Computed values

An O atom (bonded to 1 Zn at 1.98 Å and 3 Hf at 2.06 to 2.55 Å; 2.1 Å from the defect's centre; 1.8 Å into the amorphous HfO2 from the interface) at an O vacancy (charge 0; 0.1 Å into the amorphous HfO2 from the interface) in a stack of a-HfO₂/a-In₃GaZn₂O₈ stack was studied in HSE06 hybrid DFT (remark: one small model of the interface), where its intrinsic-atomic-orbital (IAO) charge of O (ground state) equals -0.88 e.

An O atom (bonded to 3 Zr at 2.00 to 2.24 Å; 3.5 Å from the defect's centre; 4.4 Å into the amorphous ZrO2 from the interface) at interstitial H (charge -1; 3.1 Å into the amorphous ZrO2 from the interface) in a stack of a-ZrO₂/a-SiO₂ stack was studied in HSE06 hybrid DFT (remark: one small model of the interface), where its intrinsic-atomic-orbital (IAO) charge of O (ground state) equals -0.74 e.

An O atom (bonded to 3 Zr at 2.07 to 2.38 Å and 1 Hf at 2.15 Å; 2.4 Å from the defect's centre; 2.7 Å into the amorphous Hf0.5Zr0.5O2 from the SiO2/Hf0.5Zr0.5O2 interface nearest the channel's lower face) at an O vacancy (charge 0; 0.9 Å into the amorphous Hf0.5Zr0.5O2 from the SiO2/Hf0.5Zr0.5O2 interface nearest the channel's lower face) in a stack of (001) silicon with Hf₀.₅Zr₀.₅O₂ over an interlayer of SiO₂ was studied in HSE06 hybrid DFT (remark: one small model of the interface), where its intrinsic-atomic-orbital (IAO) charge of O (ground state) equals -0.79 e.

An O atom (bonded to 1 H at 0.97 Å and 3 Zr at 2.23 to 2.36 Å; bonded to the added H; 5.4 Å into the amorphous Hf0.5Zr0.5O2 from the interface) at interstitial H (charge +2; spin moment 1 μB; 5.0 Å into the amorphous Hf0.5Zr0.5O2 from the interface) in a stack of amorphous Hf0.5Zr0.5O2 on amorphous SiO2 was studied in HSE06 hybrid DFT (remark: one small model of the interface), where its intrinsic-atomic-orbital (IAO) charge of O (ground state) equals -0.78 e.

Within HSE06 hybrid DFT, an O atom (bonded to 1 Si at 1.72 Å and 2 Hf at 2.03 to 2.17 Å; 1.9 Å from the defect's centre; 0.3 Å into the amorphous SiO2 from the SiO2/HfO2 interface nearest the channel's upper face) at an O vacancy (charge +2; 0.5 Å into the amorphous SiO2 from the SiO2/HfO2 interface nearest the channel's upper face) in a stack of HfO2/SiO2 on Si(001) (remark: one small model of the interface; includes a wider rearrangement of the stack; the defect has rebonded away from its first site) is found to have an intrinsic-atomic-orbital (IAO) charge of O (ground state) of -0.80 e.

An O atom (bonded to 3 Al at 1.83 to 2.13 Å and 1 In at 2.36 Å; 2.3 Å from the defect's centre; 2.0 Å into the amorphous Al2O3 from the interface) at an O vacancy (charge 0; 1.2 Å into the amorphous Al2O3 from the interface) in a stack of amorphous Al2O3 on amorphous In3GaZn2O8 was studied in HSE06 hybrid DFT (remark: one small model of the interface), where its intrinsic-atomic-orbital (IAO) charge of O (ground state) equals -0.85 e.

An O atom (bonded to 4 Ga at 1.97 to 2.14 Å; 0.2 Å from the defect's centre; 1.6 Å into the GaN from the interface at the Ga face (0001) of GaN) at an N vacancy (charge +3; 1.5 Å into the GaN from the interface at the Ga face (0001) of GaN) in a stack of Al₂O₃ on (0001) GaN was studied in HSE06 hybrid DFT (remark: one small model of the interface; the glass has partly ordered; includes a wider rearrangement of the stack; atoms move off their sites), where its intrinsic-atomic-orbital (IAO) charge of O (ground state) equals -0.70 e.

Within HSE06 hybrid DFT, an O atom (bonded to 1 N at 1.21 Å and 1 Hf at 2.20 Å with an angle of 124°; bonded to the added N; 0.6 Å into the amorphous In2O3 from the interface) at an O vacancy with added N (charge +5; 0.4 Å into the amorphous In2O3 from the interface) in a stack of a-HfO₂/a-In₂O₃ stack (remark: one small model of the interface; includes a wider rearrangement of the stack; an unsure alignment; atoms move off their sites; the passivant doesn't stay bonded at the defect; a lower structure may be missing) is found to have an intrinsic-atomic-orbital (IAO) charge of O (ground state) of -0.27 e.

Within HSE06 hybrid DFT, an O atom (bonded to 2 Si at 1.60 to 1.62 Å with an angle of 146°; 3.3 Å from the defect's centre; 4.3 Å into the amorphous SiO2 from the other interface) at interstitial H (charge -1; 5.1 Å into the amorphous SiO2 from the interface) in a stack of SiO₂/Si(001) (biaxial strain: 1.5%, compressive) (remark: one small model of the interface) is found to have an intrinsic-atomic-orbital (IAO) charge of O (ground state) of -0.93 e.

Within HSE06 hybrid DFT, an O atom (bonded to 2 Si at 1.58 to 1.69 Å with an angle of 123°; 2.4 Å from the defect's centre; 6.1 Å into the amorphous SiO2 from the interface) at an O vacancy (charge +2; 4.9 Å into the amorphous SiO2 from the interface) in a stack of monoclinic HfO₂(001)/amorphous SiO₂ stack (remark: one small model of the interface) is found to have an intrinsic-atomic-orbital (IAO) charge of O (ground state) of -0.87 e.